Simulation summary

* bare monoclinic HfO2(-111), ordered monolayer of the phosphonic acid C6H7O3P (R-PO(OH)2 → RPO3H* + H*, R = phenyl, H* on a surface anion), 2.29 molecules per nm², 1 per cell: r2SCAN+rVV10 on rev-vdW-DF2 geometries (remark: not checked against measurements; protons moved, so the layer isn't quite the equation's product) reaction energy per molecule relative to the uncoated surface and gas-phase molecules (negative = favorable) -4.19 eV
* bare (0001)-oriented ruthenium surface, ordered monolayer of the sulfonic acid C12H26O3S (R-SO3H → RSO3* + ½ H2, R = dodecyl), 4.54 molecules/nm², 2 per cell: BEEF-vdW on rev-vdW-DF2 geometries (remark: not checked against measurements) reaction energy per molecule relative to the uncoated surface and gas-phase molecules (negative = favorable) -1.99 eV, surface work function prior to functionalisation 5.23 eV
* clean (0001) facet of α-phase Al2O3, ordered monolayer of the phosphonic acid C6H7O3P (R-PO(OH)2 → RPO3H* + H*, R = phenyl, H* on a surface anion), 2.56 molecules/nm², 1 per cell: BEEF-vdW on rev-vdW-DF2 geometries (remark: not checked against measurements; protons moved, so the layer isn't quite the equation's product; includes a rearrangement of the surface) reaction energy per molecule relative to the uncoated surface and gas-phase molecules (negative = favorable) -4.26 eV
* bare (110)-oriented tungsten surface, ordered monolayer of the phosphonic acid C8H19O3P (R-PO(OH)2 → RPO3H* + ½ H2, R = octyl), 4.72 molecules/nm², 1 per cell: r2SCAN+rVV10 on rev-vdW-DF2 geometries (remark: not checked against measurements) reaction energy per molecule relative to the uncoated surface and gas-phase molecules (negative = favorable) -3.68 eV, surface work function prior to functionalisation 5.02 eV